Computed values

- RbAuC2 in P4/mmm, neutral rubidium interstitial, 32-atom cell: r²SCAN displacement d_max of the most displaced host atom 0.827 Å
- Cs3Na3As2 in R-3m, neutral Li interstitial, 32-atom cell: r²SCAN displacement d_max of the most displaced host atom 1.005 Å
- NdPd3S4 in Pm-3n, neutral interstitial hydrogen atom, 32-atom cell: GGA-PBEsol displacement d_max of the most displaced host atom 0.053 Å
- IrIn5 in Pmma, neutral indium vacancy (site 3 of 4), 24-atom cell: r²SCAN displacement d_max of the most displaced host atom 0.355 Å
- In2Ga4N5As in P3, neutral In interstitial, 36-atom cell: r²SCAN displacement d_max of the most displaced host atom 0.812 Å
- NaBa2Ta3O9 in P-3m1, neutral interstitial boron atom, 30-atom cell: r²SCAN displacement d_max of the most displaced host atom 1.296 Å
- Pd3Se8 in R-3, neutral H interstitial, 44-atom cell: r²SCAN displacement d_max of the most displaced host atom 0.422 Å
- PtNi4 in I4/m, neutral interstitial hydrogen atom, 30-atom cell: r²SCAN displacement d_max of the most displaced host atom 0.053 Å
- KTcCl3 in Cc, neutral chlorine interstitial, 40-atom cell: r²SCAN displacement d_max of the most displaced host atom 1.154 Å
- Sn3PtS4Se4 in Pm, neutral interstitial oxygen atom, 24-atom cell: r2SCAN+D3(BJ) displacement d_max of the most displaced host atom 0.380 Å
- Ge2C in P2_1, neutral germanium vacancy (next to 2 C), 24-atom cell: r²SCAN displacement d_max of the most displaced host atom 0.408 Å
- Pb4SnS4Se in C2/m, neutral interstitial oxygen atom, 30-atom cell: r²SCAN (remark: doubtful: the cells may differ in a second way, such as a distortion that only some of them made, so their differences needn't come from the stated change) displacement d_max of the most displaced host atom 0.532 Å